Calculated properties

## Al2 Ge1 I2, 2D sheet
DFT (LDA) results
vacuum work function: 4.80 eV

## Br1 Cl1 Pt1, 2D sheet, parallel-stacked bilayer, Br on top of Br
PW91 results
remark: doubtful
vacuum work function: 5.35 eV

## C, sheet, two layers, parallel, C over a hollow
WC results
vacuum work function: 4.35 eV

## GeBiSbS4, sheet, two layers, parallel, S over Ge
HSE03 results
remark: doubtful: the step to a band edge, which was taken from another method's bands, may not hold here
vacuum work function: 6.48 eV

## Ge2 P2 Te1, 2D sheet, parallel-stacked bilayer, P on top of P
PBE+D3(BJ) results
vacuum work function: 4.91 eV

## S1 Se1 Ta1, 2D sheet, 2L, parallel, top-layer Se over bottom-layer Ta
DFT (LDA) results
remark: doubtful
vacuum work function: 5.98 eV

## NbS2, sheet
PBE+D3(BJ) results
vacuum work function: 5.30 eV

## Mo1 S1 Te1, 2D sheet, double layer, interlayer rotation 180°, S at the Te top site
optB88-vdW results
remark: doubtful
vacuum work function: 3.64 eV

## vanadium sulfide (VS2), 2D sheet, double layer, interlayer rotation 180°, S at the V top site
DFT (r2SCAN) results
vacuum work function: 5.93 eV

## scandium gallium sulfide (ScGaS3), 2D sheet, 2L, parallel, top-layer S over bottom-layer Ga
DFT (LDA) results
remark: doubtful: the k-mesh, or the interpolation on it, may be too coarse
vacuum work function: 3.94 eV

## S1 Sn1 Te1, 2D sheet, parallel-stacked bilayer, Te on top of Te
rev-vdW-DF2 results
remark: doubtful
vacuum work function: 5.76 eV

## Hf1 S1 Te1, 2D sheet, parallel-stacked bilayer, S on top of S
optB86b-vdW results
remark: doubtful
vacuum work function: 4.80 eV

## tantalum sulfide (TaS2), 2D sheet, double layer, interlayer rotation 180°, S at the Ta top site
PBE+D3(BJ) results
vacuum work function: 5.95 eV

## TiSe2, sheet
optB88-vdW results
vacuum work function: 5.54 eV

## tin telluride (SnTe2), 2D sheet, parallel-stacked bilayer, Te on top of Te
PBE+D3(BJ) results
vacuum work function: 4.99 eV

## Ga1 Ge1 Sb1 Te4, 2D sheet, 2L, parallel, top-layer Te over bottom-layer Sb
DFT (LDA) results
remark: doubtful
vacuum work function: 5.12 eV

## Ge2SbScSe5, sheet, two layers, parallel, Se over a deeper Se
HSE03 results
remark: doubtful: the step to a band edge, which was taken from another method's bands, may not hold here
vacuum work function: 4.06 eV

## Bi2 Ge1 Se1 Te3, 2D sheet, double layer, interlayer rotation 180°, Se at the Bi top site
DFT (LDA) results
remark: doubtful
vacuum work function: 4.40 eV

## cobalt oxide (CoO2), 2D sheet
rev-vdW-DF2 results
vacuum work function: 7.94 eV

## cobalt telluride (CoTe2), 2D sheet, bilayer, one layer rotated by 180°, Te directly above Te
DFT (r2SCAN) results
vacuum work function: 5.07 eV

## Nb1 S1 Se1, 2D sheet
DFT-PBE results
remark: doubtful
vacuum work function: 5.76 eV

## GeSb2Te4, sheet, two layers, turned 180°, Te over Sb
rev-vdW-DF2 results
remark: doubtful
vacuum work function: 4.39 eV

## S1 Se1 Ti1, 2D sheet, double layer, interlayer rotation 180°, S at the Ti top site
DFT (LDA) results
vacuum work function: 5.70 eV

## HfSeTe, sheet, two layers, parallel, Te over Te
PBE+D3(BJ) results
remark: doubtful
vacuum work function: 4.84 eV

## S1 Se1 V1, 2D sheet, double layer, interlayer rotation 180°, Se at the V top site
revPBE results
remark: doubtful
vacuum work function: 5.35 eV

## As1 Br1 Zn2, 2D sheet, bilayer, one layer rotated by 180°, Br directly above Br
DFT (LDA) results
remark: doubtful
vacuum work function: 4.38 eV

## C1 S1 Si1 Sn1, 2D sheet, bilayer, one layer rotated by 180°, Sn directly above Sn
PBE+D3(BJ) results
remark: doubtful
vacuum work function: 3.62 eV

## VTe2, sheet, two layers, turned 180°, Te over a hollow
DFT-PBE results
vacuum work function: 4.86 eV

## copper aluminum sulfide (CuAl2S4), 2D sheet, parallel-stacked bilayer, S on top of S
PBEsol+D3(BJ) results
remark: doubtful
vacuum work function: 6.62 eV

## Se1 Sn1 Te1, 2D sheet, parallel-stacked bilayer, Te on top of Te
DFT (LDA) results
remark: doubtful
vacuum work function: 5.37 eV

## Bi1 Ge1 Sb1 Se4, 2D sheet, double layer, interlayer rotation 180°, Se at the Bi top site
DFT (LDA) results
remark: doubtful
vacuum work function: 4.90 eV

## S1 Ta1 Te1, 2D sheet, parallel-stacked bilayer, S on top of S
DFT-PBEsol results
remark: doubtful
vacuum work function: 4.28 eV